Simulation summary

| Compound | Space group | Case | Method | Remark | Mean Fermi velocity [10⁵ m/s] |
|---|---|---|---|---|---|
| Sn | R3̄m | - | PBE | doubtful | 13.57 |
| Na1 Sn3 | Pm3̄m | [001] axis strained uniaxially by +2.4% | PBE | doubtful | 6.962 |
| Co1 O1 Pd1 S1 | R3m | - | PBE | - | 2.935 |
| Nb1 P2 Ta1 | Pmm2 | +5.4% [001]/[010] shear strain | rev-vdW-DF2 | doubtful | 3.003 |